Simulation summary

PtNi2Ru5 [Cm] was studied in SOGGA11 (remark: doubtful: it includes the strain energy of another functional's geometry), where its ΔE_mix vs. C2/m Ru5Pt3 and C2/m Ru5Ni3 equals -7.320 meV atom⁻¹.